First-principles data

formula & space group & theory & remark & mixing enthalpy with respect to R3m Sc$_2$Ir$_3$In$_2$ and R3m Zr$_2$Ir$_3$In$_2$ [meV per atom] \\
\hline
Zr3ScIr6In4 & Pm & HSE06 & doubtful: it includes the strain energy of another functional's geometry & 3.516 \\